Simulation summary

Within r²SCAN+rVV10, Cs₅TaO₄F₂ (space group Amm2, No. 38) is found to have a hole effective mass along the a axis of 1.6 m_e and a m*h,b of 29 m_e.